First-principles data

Within PBEsol, wurtzite InP (#186) is found to have an elastic constant C33 of 129.3 GPa, an elastic constant C44 of 26.33 GPa, a Voigt-Reuss-Hill Poisson ratio ν_VRH of 0.295, an empirical-model Hv of 4.768 GPa, a speed of sound (longitudinal, polycrystalline) of 4.772 km/s and an isotropic aggregate VS of 2.575 km/s. Experiment gives InP (F-43m) a Poisson's ratio of 0.36, a microindentation hardness of 540 kgf/mm² and a longitudinal speed of sound of 4.99 km/s. Experiment gives InP (zincblende, F-43m) a transverse speed of sound of 3.1 km/s (300 K).
Within PBEsol, RhPtNiAl3 (P4mm) is found to have an elastic constant C33 of 224.9 GPa, an elastic constant C44 of 111.1 GPa, a polarization-averaged intraband plasma energy of 5.406 eV, an in-plane Drude plasma frequency of 5.417 eV, a c-axis Drude plasma frequency of 5.385 eV and a product of resistivity and electron mean free path, averaged over directions of 12.27 10⁻¹⁶ Ω m².
Within PBE, rhombohedral LiHF₂ (#166) is found to have an elastic constant C33 of 192.9 GPa, an elastic constant C44 of 9.65 GPa and a Voigt-Reuss-Hill Poisson ratio ν_VRH of 0.311.
Within PBEsol, SrGaSnH (P3m1) is found to have an elastic constant C33 of 53.54 GPa, an elastic constant C44 of 32.77 GPa, a Voigt-Reuss-Hill Poisson ratio ν_VRH of 0.195, a speed of sound (longitudinal, polycrystalline) of 4.062 km/s, an isotropic aggregate VS of 2.502 km/s and a Debye characteristic temperature from elastic data of 296.7 K.
Within PBE+D3(BJ), Janus SnSSe (P3m1) (+3% biaxial strain in the (0001) plane) is found to have an elastic constant C33 of 27.94 GPa, an elastic constant C44 of 12.84 GPa, an elastic strain energy of 15.27 meV/atom, an average in-plane stress (tensile positive) of 3.283 GPa and a Voigt-Reuss-Hill Poisson ratio ν_VRH of 0.247.
Within PBEsol, trigonal AlBPSb (#156) (+2.4% [0001] uniaxial strain) is found to have an elastic constant C33 of 200.0 GPa, an elastic constant C44 of 41.70 GPa, an elastic strain energy of 7.137 meV/atom, a uniaxial stress (tension positive) of 4.889 GPa, a Voigt-Reuss-Hill Poisson ratio ν_VRH of 0.215 and a speed of sound (longitudinal, polycrystalline) of 6.310 km/s.
Within PBEsol, tetragonal TiZr₂C₃ (#139) is found to have an elastic constant C33 of 508.2 GPa, an elastic constant C44 of 153.9 GPa, a Voigt-Reuss-Hill Poisson ratio ν_VRH of 0.211, a speed of sound (longitudinal, polycrystalline) of 8.672 km/s, an isotropic aggregate VS of 5.245 km/s and a Debye characteristic temperature from elastic data of 756.2 K.
Within PBEsol, RuAl2 (I4/mmm) is found to have an elastic constant C33 of 287.9 GPa, an elastic constant C44 of 174.6 GPa, a maximum zone-centre vibrational frequency of the computational cell of 449.2 cm^-1, a Voigt-Reuss-Hill Poisson ratio ν_VRH of 0.209, a speed of sound (longitudinal, polycrystalline) of 7.494 km/s and an isotropic aggregate VS of 4.545 km/s.
γ-LiBO₂ ((001) biaxial strain, ε = +1.5%) was studied in PBEsol, where its elastic constant C33 equals 212.4 GPa, its elastic constant C44 equals 159.1 GPa, its elastic strain energy equals 2.146 meV/atom, its average in-plane stress (tensile positive) equals 3.283 GPa, its Voigt-Reuss-Hill Poisson ratio ν_VRH equals 0.206 and its speed of sound (longitudinal, polycrystalline) equals 10.33 km/s.
Within PBEsol, hexagonal Mo₃TaN₄ (#187) is found to have an elastic constant C33 of 799.8 GPa, an elastic constant C44 of 257.8 GPa, a Voigt-Reuss-Hill Poisson ratio ν_VRH of 0.234, a speed of sound (longitudinal, polycrystalline) of 8.005 km/s, an isotropic aggregate VS of 4.717 km/s and a Debye characteristic temperature from elastic data of 722.0 K.
CaMg2N2 (P-3m1) (-0.8% biaxial strain in the (0001) plane) was studied in PBEsol, where its elastic constant C33 equals 175.6 GPa, its elastic constant C44 equals 93.66 GPa, its elastic strain energy equals 1.368 meV/atom, its average in-plane stress (tensile positive) equals -2.074 GPa, its Voigt-Reuss-Hill Poisson ratio ν_VRH equals 0.215 and its speed of sound (longitudinal, polycrystalline) equals 8.494 km/s.
Within PBEsol, NbW2CN2 (P-6m2) is found to have an elastic constant C33 of 857.7 GPa, an elastic constant C44 of 230.4 GPa, a polarization-averaged intraband plasma energy of 4.610 eV, an in-plane Drude plasma frequency of 4.726 eV, a c-axis Drude plasma frequency of 4.368 eV and a product of resistivity and electron mean free path, averaged over directions of 12.39 10⁻¹⁶ Ω m².
rhombohedral InNaSe₂ (#166) was studied in PBEsol, where its elastic constant C33 equals 61.08 GPa, its elastic constant C44 equals 22.60 GPa, its Voigt-Reuss-Hill Poisson ratio ν_VRH equals 0.251, its speed of sound (longitudinal, polycrystalline) equals 3.825 km/s, its isotropic aggregate VS equals 2.206 km/s and its Debye characteristic temperature from elastic data equals 253.5 K.
LaIr2Si2 (I4/mmm) was studied in PBEsol, where its elastic constant C33 equals 230.8 GPa, its elastic constant C44 equals 116.6 GPa, its Voigt-Reuss-Hill Poisson ratio ν_VRH equals 0.230, its speed of sound (longitudinal, polycrystalline) equals 5.275 km/s, its isotropic aggregate VS equals 3.125 km/s and its Debye characteristic temperature from elastic data equals 398.9 K.
Within PBEsol, ScAlN2 (R3m) is found to have an elastic constant C33 of 332.3 GPa, an elastic constant C44 of 31.55 GPa, a Voigt-Reuss-Hill Poisson ratio ν_VRH of 0.348, a speed of sound (longitudinal, polycrystalline) of 8.473 km/s, an isotropic aggregate VS of 4.096 km/s and a Debye characteristic temperature from elastic data of 593.3 K.
tetragonal Ni₂CaP₂ (#139) was studied in PBEsol, where its elastic constant C33 equals 237.6 GPa, its elastic constant C44 equals 95.52 GPa, its Voigt-Reuss-Hill Poisson ratio ν_VRH equals 0.243, its speed of sound (longitudinal, polycrystalline) equals 6.752 km/s, its isotropic aggregate VS equals 3.935 km/s and its Debye characteristic temperature from elastic data equals 541.3 K.
Within PBE, trigonal ZnCdS₂ (#156) is found to have an elastic constant C33 of 114.8 GPa, an elastic constant C44 of 19.76 GPa, a Voigt-Reuss-Hill Poisson ratio ν_VRH of 0.330, a speed of sound (longitudinal, polycrystalline) of 4.538 km/s, an isotropic aggregate VS of 2.287 km/s and a Debye characteristic temperature from elastic data of 268.6 K.
tetragonal Nb₂TiZrN₄ (#119) was studied in PBEsol, where its elastic constant C33 equals 677.0 GPa, its elastic constant C44 equals 107.6 GPa, its Voigt-Reuss-Hill Poisson ratio ν_VRH equals 0.278, its speed of sound (longitudinal, polycrystalline) equals 8.334 km/s, its isotropic aggregate VS equals 4.618 km/s and its Debye characteristic temperature from elastic data equals 698.2 K.
Within PBEsol, CuAu-ordered AlGaN₂ ((001) biaxial strain, ε = -0.5%) is found to have an elastic constant C33 of 285.1 GPa, an elastic constant C44 of 161.9 GPa, an elastic strain energy of 0.554 meV/atom, a Voigt-Reuss-Hill Poisson ratio ν_VRH of 0.265, a speed of sound (longitudinal, polycrystalline) of 8.552 km/s and an isotropic aggregate VS of 4.836 km/s.
hcp Zn (#194) (at 8 GPa) was studied in PBEsol, where its elastic constant C33 equals 118.4 GPa, its elastic constant C44 equals 45.36 GPa, its Voigt-Reuss-Hill Poisson ratio ν_VRH equals 0.294, its speed of sound (longitudinal, polycrystalline) equals 4.918 km/s, its isotropic aggregate VS equals 2.657 km/s and its Debye characteristic temperature from elastic data equals 373.1 K. When Zn (P63/mmc) at ambient pressure is measured, the C33 is 63.47 GPa (single crystal, 295 K), the C44 is 38.3 GPa (single crystal, 298 K, adiabatic), the Poisson's ratio is 0.25 (298 K), the longitudinal speed of sound is 4.17 km/s (polycrystal, 293 K) and the transverse speed of sound is 2400 m/s. When Zn (hcp, P63/mmc) at ambient pressure is measured, the Debye temperature is 240 K (calorimetric).
Within PBEsol, hexagonal Mo₃HfN₄ (#187) is found to have an elastic constant C33 of 543.5 GPa, an elastic constant C44 of 103.0 GPa, a Voigt-Reuss-Hill Poisson ratio ν_VRH of 0.322, a speed of sound (longitudinal, polycrystalline) of 6.985 km/s, an isotropic aggregate VS of 3.582 km/s and a Debye characteristic temperature from elastic data of 550.5 K.
wurtzite GaP (P63mc) was studied in PBEsol, where its elastic constant C33 equals 188.5 GPa, its elastic constant C44 equals 42.74 GPa, its Voigt-Reuss-Hill Poisson ratio ν_VRH equals 0.242, its empirical-model Hv equals 7.937 GPa, its speed of sound (longitudinal, polycrystalline) equals 6.090 km/s and its isotropic aggregate VS equals 3.553 km/s. In experiments on GaP (F-43m), the Poisson's ratio is 0.31 (single crystal), the longitudinal speed of sound is 6.32 km/s (298 K) and the transverse speed of sound is 3.75 km/s. In experiments on GaP (zincblende, F-43m), the Knoop hardness is 964 kgf/mm².
Within PBEsol, rhombohedral MgCN₂ (#166) is found to have an elastic constant C33 of 387.1 GPa, an elastic constant C44 of 2.72 GPa and a Voigt-Reuss-Hill Poisson ratio ν_VRH of 0.387.
Within PBEsol, tetragonal Zn₂HgSeTe₂ (#119) is found to have an elastic constant C33 of 67.22 GPa, an elastic constant C44 of 28.23 GPa, a Voigt-Reuss-Hill Poisson ratio ν_VRH of 0.323, a speed of sound (longitudinal, polycrystalline) of 3.462 km/s, an isotropic aggregate VS of 1.772 km/s and a Debye characteristic temperature from elastic data of 194.5 K.
GaAl3N4 (P-4m2) was studied in PBEsol, where its elastic constant C33 equals 278.8 GPa, its elastic constant C44 equals 171.4 GPa, its Voigt-Reuss-Hill Poisson ratio ν_VRH equals 0.257, its empirical-model Hv equals 17.43 GPa, its speed of sound (longitudinal, polycrystalline) equals 9.375 km/s and its isotropic aggregate VS equals 5.365 km/s.
rhombohedral AlH₃ (#167) (at 1.5 GPa) was studied in LDA, where its elastic constant C33 equals 139.5 GPa, its elastic constant C44 equals 64.44 GPa, its Voigt-Reuss-Hill Poisson ratio ν_VRH equals 0.103, its speed of sound (longitudinal, polycrystalline) equals 8.530 km/s, its isotropic aggregate VS equals 5.675 km/s and its Debye characteristic temperature from elastic data equals 943.2 K.
Hf2TaC2N (P-3m1) was studied in PBEsol, where its elastic constant C33 equals 521.4 GPa, its elastic constant C44 equals 231.7 GPa, its Voigt-Reuss-Hill Poisson ratio ν_VRH equals 0.217, its speed of sound (longitudinal, polycrystalline) equals 6.386 km/s, its isotropic aggregate VS equals 3.839 km/s and its Debye characteristic temperature from elastic data equals 560.2 K.
SiGe (P3m1) was studied in PBEsol, where its elastic constant C33 equals 173.6 GPa, its elastic constant C44 equals 51.07 GPa, its Voigt-Reuss-Hill Poisson ratio ν_VRH equals 0.215, its empirical-model Hv equals 8.631 GPa, its speed of sound (longitudinal, polycrystalline) equals 6.326 km/s and its isotropic aggregate VS equals 3.812 km/s.
hexagonal TaNb₃N₄ (#187) was studied in PBEsol, where its elastic constant C33 equals 661.5 GPa, its elastic constant C44 equals 216.2 GPa, its Voigt-Reuss-Hill Poisson ratio ν_VRH equals 0.244, its speed of sound (longitudinal, polycrystalline) equals 7.858 km/s, its isotropic aggregate VS equals 4.574 km/s and its Debye characteristic temperature from elastic data equals 691.3 K.
trigonal Zn₂SSe (#156) ((0001) biaxial strain, ε = +0.8%) was studied in PBEsol, where its elastic constant C33 equals 132.2 GPa, its elastic constant C44 equals 25.71 GPa, its elastic strain energy equals 0.735 meV/atom, its average in-plane stress (tensile positive) equals 1.095 GPa, its Voigt-Reuss-Hill Poisson ratio ν_VRH equals 0.306 and its speed of sound (longitudinal, polycrystalline) equals 4.767 km/s.
tetragonal TaNbC₂ (#129) was studied in PBEsol, where its elastic constant C33 equals 742.9 GPa, its elastic constant C44 equals 175.6 GPa, its Voigt-Reuss-Hill Poisson ratio ν_VRH equals 0.231, its speed of sound (longitudinal, polycrystalline) equals 7.440 km/s, its isotropic aggregate VS equals 4.399 km/s and its Debye characteristic temperature from elastic data equals 652.9 K.
Within PBEsol, tetragonal PdRuHfSi₂ (#119) is found to have an elastic constant C33 of 353.2 GPa, an elastic constant C44 of 74.22 GPa, a polarization-averaged intraband plasma energy of 4.922 eV, an in-plane Drude plasma frequency of 4.217 eV, a c-axis Drude plasma frequency of 6.092 eV and a product of resistivity and electron mean free path, averaged over directions of 12.68 10⁻¹⁶ Ω m².